* 4H-SiC (P63mc), Mg on C's site, 4H polytype, quasi-cubic (k) C site, charge +2, 2 unpaired electrons, Mg relaxed off the site, no free-carrier scattering, 1e20 defects/cm³, averaged over directions: r2SCAN + T-matrix and Boltzmann transport (remark: this method missed its lab check on dopants that give free carriers; the defect's scattering is probably a little low; leaves out scattering by the defect's spin or reorientation; may not be converged in the phonon mesh) reduction of the lattice thermal conductivity at 300 K 63 %, added thermal resistivity at 300 K 4.0 m K/kW